DFT results

reaction MoO2(acac)2(g) + 4/3 O3(g) → Mo(s) + 10 CO(g) + 7 H2(g), acac: acetylacetonate by CCSD(T) with measured sublimation enthalpies => ΔH$_{r}$ at 298 K -1.18 eV